Calculated properties

gaseous BMe2(NHMe), name: dimethyl(methylamino)borane; binary-encounter-Bethe (BEB) theory on Hartree-Fock orbitals with an ωB97M-V threshold (remark: this method missed its lab check); peak electron-impact TICS 12.9 Å²
clean Ir(111) surface, band of the bend of CH bonded to two C, Ir and Pt (mixed with the bend of CH bonded to two C and Pt; twist of CH2 bonded to C and Ir; the 2nd highest in wavenumber of 5 such; one mode per cell) at the reacting site after the step Pt(MeCp)Me3 → C9H15Pt* + H* (Pt(MeCp)Me3 dissociates at a C-H bond of the ring's methyl), simulation cell of 1.0 nm²; rev-vdW-DF2 (remark: not checked against measurements; the product may have lower forms); absolute IR intensity A per cell (E-field perpendicular to the surface) 0.0 km/mol
(101) surface of α-cristobalite SiO2 with 4.9 Q³ silanols per nm², reaction O-SiHCl2* + NH3 → O-SiCl2(NH2)* + H2 (co-reactant's ligand exchange; following O-H* + SiHCl3 → O-SiHCl2* + HCl; the grafted Si is bonded to one O of the surface), simulation cell of area 1.63 nm²; transition-state theory on RPBE//r2SCAN+rVV10 (remark: r2SCAN+rVV10 missed its lab check on barriers); log10 of the gas-surface reaction rate per available site (s⁻¹) at a reactant partial pressure of 1 Torr and 100 °C -15.1; log10 of the gas-surface reaction rate per available site (s⁻¹) at a reactant partial pressure of 1 Torr and 200 °C -11.7; log10 of the gas-surface reaction rate per available site (s⁻¹) at a reactant partial pressure of 1 Torr and 300 °C -9.5; log10 of the gas-surface reaction rate per available site (s⁻¹) at a reactant partial pressure of 1 Torr and 400 °C -8.0
I_ad on the Si-terminated NbSi2(10-12) slab already carrying 6.5 Br adatoms per nm², A = 1.53 nm²; optB88-vdW//rev-vdW-DF2 (remark: the same calculation in rev-vdW-DF2 missed its lab check on clean surfaces; the surface itself rearranges); chemisorption or physisorption energy (negative if bound) -1.99 eV; ΔE_ads relative to the clean surface (positive = weaker adsorption) 0.79 eV
LiF(100) surface, ligand transfer F* + SnCl2 → Cl* + SnFCl, which hands Cl to a top Li atom (originally bonded to 5 F), cell area 1.18 nm²; RPBE//r2SCAN+rVV10 (remark: not checked against measurements); binding energy of the reactant on the surface before reaction (negative if bound) -0.20 eV; energy of reaction from isolated reactants to desorbed products, with the surface in its most stable structure found 0.68 eV
gas-phase oxidative addition WCp2 + PH3 → WH(PH2)Cp2; ωB97X-D3(BJ); net charge on the W atom in reactant 1 by Hirshfeld partitioning 0.20 e; length of the reacting P–H bond in the second reactant 1.42 Å; Mayer bond order of the second reactant's reacting phosphorus–hydrogen bond 0.98; Hirshfeld partial charge on the P atom of the second reactant 0.02 e
amorphous In-Ga-Zn-O (In:Ga:Zn = 2:3:1), Ga atom (bonded to 4 O; 3.36 Å from the defect) at an O vacancy (charge +2; the missing O was bonded to 1 In and 2 Ga; nearest metals Ga at 2.4 Å, In at 2.5 Å, Ga at 3.4 Å, In at 3.4 Å and Ga at 3.4 Å); LAK on r2SCAN geometries (remark: such values missed their lab check; a learned potential made the glass; includes a lasting rearrangement of the glass); ⁷¹Ga quadrupolar coupling constant C_Q 15.7 MHz
bare Au(111) surface, ordered monolayer of the amine C8H19N (R-NH2 → RNH2*, R = octyl); optB88-vdW on rev-vdW-DF2 geometries (remark: not checked against measurements; without the herringbone reconstruction; a small difference, which magnifies errors; at one density or more, not every molecule is bonded to the surface); incremental reaction energy per added molecule (3.92 → 4.58 nm⁻², negative if exothermic) -0.8 eV; incremental reaction energy per added molecule (4.58 → 5.49 nm⁻², negative if exothermic) -2.1 eV
amorphous In-Ga-Zn-O (In:Ga:Zn = 3:2:1), O atom (bonded to 1 In, 1 Ga and 1 Zn at 1.82 to 2.06 Å), defect-free, melt-quenched sample 7; HSE06 on r2SCAN geometries (remark: such values missed their lab check; a learned potential made the glass); ¹⁷O quadrupolar coupling constant C_Q 3.94 MHz
In_Al defect near the interface between amorphous Al2O3 and the amorphous In3GaZn2O8 beneath it, 5.3 Å into the amorphous Al2O3 from interface 1, at a site bonded to 5 O, Fermi level at the VBM of amorphous In3GaZn2O8, against tetragonal In and fcc Al; HISS (remark: one site in one model; a hybrid's energy for a metal is a doubtful reference; not checked against measurements); E_form(q = 0) 4.77 eV
Ge(111) surface with each topmost Ge atom bonded to one H atom, etch step (*Ge)SiI3 + HCl(g) → *GeH + SiI3Cl(g) (HCl breaking the last Si-Ge back bond), in-plane cell area of 1.25 nm²; transition-state theory on HSE06-D3(BJ)//r2SCAN+rVV10 (remark: r2SCAN+rVV10 missed its lab check on barriers); log10 of the forward rate per vacant site (s⁻¹) from the gas at a reactant partial pressure of 1 Torr and 25 °C -29.5; log10 of the forward rate per vacant site (s⁻¹) from the gas at a reactant partial pressure of 1 Torr and 250 °C -15.6; log10 of the forward rate per vacant site (s⁻¹) from the gas at a reactant partial pressure of 1 Torr and 600 °C -8.0; log₁₀[k(25 °C)/s⁻¹] for reaction from the adsorbed complex -24.7; log₁₀[k(250 °C)/s⁻¹] for reaction from the adsorbed complex -9.1; log₁₀[k(600 °C)/s⁻¹] for reaction from the adsorbed complex -0.7
H-passivated Si(100)-2×1 (one H on every dimer atom) after H-to-Br exchange at an areal density of 3.4 nm⁻², recoil ejection of SiBr from the surface, 1.18 nm² cell, 0 K, initial velocity along the outward normal given to the whole SiBr unit, which is anchored by 3 Si-Si bonds and whose Si sits 2.07 Å below the top atom; r²SCAN (remark: Bader's method divides the host's own bonds unreliably); Bader charge on the kicked Si atom before the kick 0.52 e; avg. Bader charge (bonded Si neighbors, pre-kick) 0.28 e
InP (110) surface, bare before adsorption, with 8.2 × 10¹⁴ Br atoms/cm² adsorbed, reaction 1/2 Br2(g) → Br(surface), cell area 1.47 nm²; rev-vdW-DF2//r2SCAN+rVV10 (remark: r2SCAN+rVV10 missed its lab check on metals; a rebuilt layer, which a real surface needn't reach); mean ΔE_rxn from zero up to this coverage -1.42 eV; incremental reaction energy, averaged from 5.4 per nm² up to this coverage -1.10 eV
GeH2F-SiH3 + HO2⁻ reaction in aqueous solution (Ge–Si bond oxidation, SiGe cluster model), reactants plus 3 explicit H2O, etchant conc. 1 M, multistep oxidative route; LC-ωPBE-D3(BJ)/SMD//B3LYP-D4 (remark: this method missed its lab check; counts from a minimum that may not be reached; ωB97M-V's barriers for Ge and SiGe are far above those from measured etch rates); activation free energy at 25 °C (largest rise from the reactants or any earlier minimum, on or off the pathway) 65.9 kJ mol⁻¹; log10 k (Eyring, per bond, k in s⁻¹, 25 °C, 1 M etchant) 1.2
the gas-phase dissociative electron attachment e⁻ + TeH(OtBu) → TeH⁻ + OtBu; PBE0-D3(BJ)//ωB97X-D3(BJ) (remark: not checked against measurements); thermodynamic energy threshold E_thr at 0 K -0.01 eV
clean AlN(0001)-2×2 with Al adatoms, reaction Si2H6(g) → SiH3* + SiH3* (dissociative adsorption; SiH3 goes to the Al adatom and SiH3 to the Al rest atom) at an adatom and the nearest rest atom (bare Al and bare Al), 1.00 nm² cell; transition-state theory on rev-vdW-DF2//r2SCAN+rVV10 (remark: r2SCAN+rVV10 missed its lab check on barriers; one fragment hasn't reached its own site; the saddle may be that of another motion); log10 of the gas-surface reaction rate per available site (s⁻¹) at a reactant partial pressure of 1 Torr and 1100 °C 3.8; log10 of the gas-surface reaction rate per available site (s⁻¹) at a reactant partial pressure of 1 Torr and 1350 °C 3.5; log10 of the gas-surface reaction rate per available site (s⁻¹) at a reactant partial pressure of 1 Torr and 1600 °C 3.3; log10(kf/s⁻¹) at 1100 °C starting from the adsorbed pre-reaction complex 11.9; log10(kf/s⁻¹) at 1350 °C starting from the adsorbed pre-reaction complex 12.0; log10(kf/s⁻¹) at 1600 °C starting from the adsorbed pre-reaction complex 12.1